DFT results

ωB97M-V/SMD//B3LYP-D4 run on the aqueous cleavage of the Si-C bond of Si(NH2)3-CH2SiH3 (a cluster model of SiCN) by HF2⁻, 3 further explicit waters, etchant at 1 mol/L, associative path (remark: this method missed its lab check; probably overstates the barrier, as another protonated group would leave first) finished: activation free energy at 25 °C (largest rise from the reactants or any earlier minimum, on or off the pathway) = 117.7 kJ/mol, base-10 logarithm of the per-bond Eyring rate in s⁻¹ at 25 °C and an etchant concentration of 1 mol L⁻¹ = -7.8, log k2 (Eyring, per bond, k2 in M⁻¹ s⁻¹, 25 °C, infinite dilution) = -3.5
DFT-r2SCAN run on InGaZnO4 in P2/m, F on O's site next to N on O's site, Ga and Zn ordered in rows, charge 0, on the O site with 2 Ga at 1.88 to 2.15 Å and 2 Zn at 1.97 Å and the O site with 2 Ga at 1.89 to 1.90 Å and 2 Zn at 1.99 to 2.34 Å finished: Bader charge on a single O atom at 3.9 Å from the defect centre = -1.28 e, Bader charge on a single In atom at 4.1 Å from the defect centre = 1.94 e, Bader charge on a single O atom at 4.1 Å from the defect centre = -1.30 e
DFT-r2SCAN run on interstitially incorporated Na in amorphous AlN, q = +1 e, averaged over the simulation cells (remark: not checked against measurements; a learned potential made the glass; a lower path may be missing) finished: overall barrier to travel 10 Å from the most stable position = 3.19 eV
HSE06 on r²SCAN geometries run on amorphous phase of In-Ga-Zn-O with 3:1:1 cation stoichiometry, O atom (bonded to 4 In; 3.52 Å from the defect) at interstitial H (charge -1; as a hydroxyl; nearest metals In at 2.7 Å, In at 2.7 Å, In at 3.0 Å, In at 3.3 Å and In at 3.5 Å) (remark: such values missed their lab check; a learned potential made the glass; it may ionize in a larger cell; metals trap two of the electrons, and in HSE06 such forms are almost never as stable as charge +1) finished: ¹⁷O NMR quadrupolar coupling parameter C_Q = 2.29 MHz
r²SCAN+rVV10 run on SF6 on the pristine bixbyite In2O3 (111) surface, adsorbed without dissociation, 0.56/nm² (remark: not checked against measurements) finished: adsorption energy (negative if bound) = -0.44 eV
ωB97M-V//ωB97X-D3(BJ) run on O⁻ + IO⁺ ion-pair channel of gas-phase IO2 under electron impact (remark: not checked against measurements) finished: Eth (thermochemical, 0 K) = 10.54 eV
DFT-r2SCAN run on Ag segregant at the O-terminated Cu(111)/SiO2(0001) coincidence interface (SiO2 as α-quartz), areal solute density 1/0.66 nm⁻², commensurate 4:1 surface cells, θ = 0°, ε(SiO2) = 2.8%, 2.8% (remark: not checked against measurements; an idealized interface, with no sites tried inside the SiO2; the conductor would break within itself first; the bare oxygen-rich face may have a lower form) finished: surface segregation energy, substitutional solute in bulk Cu to the Cu fracture surface, negative if bound = -0.92 eV
optB88-vdW//r²SCAN+rVV10 run on amorphous Si3N4 with 4.3 NH2 and 4.3 NH per nm², carrying the product of Ru(tmm)(CO)3 → Ru(tmm)(CO)2* + CO, reaction Ru(tmm)(CO)2* + H2 → Ru(tmm)(CO)2(H2) (which leaves the surface), slab cell with a surface area of 1.16 nm² (remark: not checked against measurements; a higher saddle may lie on the way; its edge-sharing tetrahedra may be unusually reactive; one patch of a glass that a learned potential made; the slab has a lower form) finished: activation barrier from the adsorbed state = 0.93 eV, transition-state energy relative to the separated reactants = 0.81 eV
harmonic transition-state theory on RPBE//rev-vdW-DF2 run on the reaction CH3C(O)2CHC(CH3)O* → CH3C(CH)O* + CH3C(O)O* on Ni(111) finished: log₁₀ of the forward rate constant kf (s⁻¹) at 200 °C = 11.8, log₁₀ of the forward rate constant kf (s⁻¹) at 300 °C = 12.1, log₁₀ of the forward rate constant kf (s⁻¹) at 400 °C = 12.3, log10 of the backward rate constant in site⁻¹ s⁻¹ at 300 °C and unit coverages = -7.2
HSE06 on r²SCAN+rVV10 geometries run on Ca-doped antipolar orthorhombic Pbca Hf0.5Zr0.5O2 with 3.12% Ca on the cation sites and 1.56% charge-compensating O vacancies on the O sites, lattice-matched to the polar phase's (111) plane under +2% biaxial strain, own minimum-energy orientation, cation disorder from a single Zr16Hf15CaO63 SQS (remark: not checked against measurements) finished: computed energy gap (counting any defect levels) = 5.44 eV
DFT-HSE06 run on Si2N2O (disilicon dinitride oxide) in Cmc2_1, antisite oxygen on the nitrogen sublattice (O_{N}), charge 0, spin 1/2, about C1 symmetry, nucleus: O with 2 Si at 1.62 to 1.63 Å, 1.62 Å from the atom with the most spin (remark: this charge is never the stable one) finished: ¹⁷O HFC principal value Aii (lowest in magnitude) = -22.1 MHz, oxygen-17 hyperfine interaction tensor eigenvalue with the middle absolute value = -23.2 MHz, ¹⁷O principal hyperfine coupling constant (largest in magnitude) = -66.1 MHz, core-polarisation term of the isotropic ¹⁷O HFCC = 11.2 MHz
HISS run on V_O with added N near the a-SiO2/a-InGaZnO4 interface, distance from interface 1 into the amorphous SiO2: 1.6 Å (remark: one site in one model; not checked against measurements) finished: ΔE_pass relative to N2 molecules, EF at mid-gap of a-InGaZnO4 (negative = exothermic) = 3.09 eV, E_reaction (passivation by NH3, −3/2 H2) at EF = E_midgap of a-InGaZnO4, negative for exothermic = 4.32 eV
rev-vdW-DF2//r²SCAN+rVV10 run on PH3/α-cristobalite SiO2(101) with 4.9 F nm⁻², adsorbed without dissociation, 0.61/nm² (remark: not checked against measurements) finished: adsorption energy (negative if bound) = -0.21 eV
r²SCAN+rVV10 run on Ta_5 on one layer of hexagonal BN (h-BN), lowest in energy among the flat-lying isomers finished: smallest Ta-Ta separation within the cluster = 2.46 Å, d_min(N_surf) = 2.17 Å, Q_Bader of the cluster = 1.75 e, cluster-projected net spin moment, Hirshfeld scheme = 1.0 μB, binding energy of the cluster to the surface, relative to the free cluster in the same frozen geometry (positive if bound) = 4.76 eV
optB88-vdW//rev-vdW-DF2 run on H atom transfer from adsorbed CH3CHCHN(CH2)CH2 to the Si-terminated NiSi2(111) surface, leaving CH2CHCHN(CH2)CH2* (remark: the same calculation in rev-vdW-DF2 missed its lab check) finished: barrier height from the adsorbed reactant to the transition state = 1.20 eV
RPBE//r²SCAN+rVV10 run on hydroxylated wurtzite ZnO(0001) surface with a bridging OH density of 5.6 nm⁻², reaction OH* + aniline → NHPh* + H2O (surface group's replacement), lateral cell area of 1.08 nm² (remark: not checked against measurements; the polar slab has an unscreened field) finished: energy of reaction from isolated reactants to isolated products, at the best site identified = 0.50 eV